Calculated properties

tetragonal Ca<sub>4</sub>Hf<sub>3</sub>O<sub>10</sub> (I4/mmm) by AM05 -> theoretical smallest direct gap 3.800 eV
tetragonal ordered Mg<sub>0.4</sub>Cd<sub>0.2</sub>Zn<sub>0.4</sub>Se (I-4m2) by LAK -> theoretical smallest direct gap 2.389 eV
triclinic CdBiAsO<sub>5</sub> (P-1), +3% biaxial strain in the (001) plane, other dimensions held by HSE06 -> theoretical smallest direct gap 4.591 eV
triclinic C<sub>3</sub>H<sub>5</sub>NTe<sub>2</sub> (P-1) by r2SCAN+D3(BJ) -> theoretical smallest direct gap 2.192 eV
orthorhombic Ga<sub>4</sub>Al<sub>3</sub>N<sub>3</sub>As<sub>4</sub> (Imm2) by GW (G₀W₀@r2SCAN) -> theoretical smallest direct gap 0.781 eV
HfSnSe4 (P-3m1) by optB88-vdW -> theoretical smallest direct gap 0.990 eV
trigonal ordered PbSn<sub>2</sub>Se<sub>2.5</sub>Te<sub>0.5</sub> (P3m1) by HSEsol -> theoretical smallest direct gap 0.320 eV
9R perovskite BaSiO<sub>3</sub>, -0.75% biaxial strain in the (0001) plane by SCAN -> theoretical smallest direct gap 4.762 eV